According to r2SCAN-L, CoNi4 (No. 12) has a N(E) within ~0.2 eV of EF of 1.204 states/eV per atom, a DOS spin polarization near EF of -75.26 % and a maximum local spin moment of 1.747 μB.
According to r2SCAN, the (11-20) surface of Ir3Co (No. 166) (film thickness 5.4 Å) has a N(E) within ~0.2 eV of EF of 1.238 states/eV per atom, a DOS spin polarization near EF of 4.15 % and a maximum local spin moment of 2.152 μB.
At the HSE06 level, Mn5Fe2Ni3 (No. 123) (remark: doubtful: the run may have ended in a false, metastable or unconverged electronic or spin state) shows a N(E) within ~0.2 eV of EF of 0.199 states/eV per atom, a DOS spin polarization near EF of 99.98 % and a maximum local spin moment of 3.939 μB.
According to r2SCAN, the (100) surface of SrNiGa3 (No. 107) (film thickness 8.5 Å) has a N(E) within ~0.2 eV of EF of 0.581 states/eV per atom.
According to LDA, the (110) surface of YRhPdZn (No. 216) (film thickness 6.8 Å) (remark: doubtful) has a N(E) within ~0.2 eV of EF of 0.511 states/eV per atom.
According to vdW-DF2, the (110) surface of Ti3GeC (No. 63) (film thickness 12.1 Å) has a N(E) within ~0.2 eV of EF of 0.855 states/eV per atom.
According to HSE06, the (10-10) surface of Fe2Si (No. 189) (film thickness 16.7 Å) has a N(E) within ~0.2 eV of EF of 0.294 states/eV per atom, a DOS spin polarization near EF of -25.36 % and a maximum local spin moment of 2.977 μB.
At the HSE06 level, a (001)-oriented slab of La3Pt3P2 (approximately 8 Å thick, indexed in the ordered unit cell, with Ag on the outermost Pt sites) shows a N(E) within ~0.2 eV of EF of 0.520 states/eV per atom.
At the PBEsol level, the (100) surface of Sr2Pd2Ag (No. 127) (film thickness 7.4 Å) (remark: doubtful) shows a N(E) within ~0.2 eV of EF of 0.340 states/eV per atom.
At the HSE06 level, the (010) surface of IrIn3 (No. 62) (film thickness 12.5 Å) shows a N(E) within ~0.2 eV of EF of 0.494 states/eV per atom.
At the PBEsol level, the (110) surface of RuRh4Al5 (No. 123) (film thickness 6.3 Å) shows a N(E) within ~0.2 eV of EF of 0.567 states/eV per atom.
According to r2SCAN, CmAs (No. 225) has a N(E) within ~0.2 eV of EF of 0.090 states/eV per atom, a DOS spin polarization near EF of 69.64 % and a maximum local spin moment of 6.574 μB.
At the PBEsol level, the (100) surface of Ti2PtSi2 (P4/mbm) (6.2 Å film) shows a N(E) within ~0.2 eV of EF of 0.779 states/eV per atom.
According to PBEsol, the (110) surface of Heusler TbPd2Sn (film thickness 9.5 Å) (remark: doubtful) has a N(E) within ~0.2 eV of EF of 2.407 states/eV per atom.
At the r2SCAN level, the (110) surface of ScPdAuZn (No. 216) (film thickness 13.5 Å) shows a N(E) within ~0.2 eV of EF of 0.500 states/eV per atom.
At the HLE17 level, a (001)-oriented slab of ScIrAl2 (approximately 14 Å thick, indexed in the ordered unit cell, with Ga on the outermost Al sites) shows a N(E) within ~0.2 eV of EF of 0.597 states/eV per atom.